DFT results

crystal & system & theory & length of the new Ge-Si bond in the product [Å] & length of the new Cl-Si bond in the product [Å] \\
\hline
otherwise H-covered Si(001)-2×1 with unrebonded SB steps & reaction GeCl4(g) → GeCl3* + Cl* (dissociative adsorption) at two neighbouring atoms of a step's edge (bare Si and bare Si), 4.73 nm² cell & r²SCAN+rVV10 & 2.43 & 2.08 \\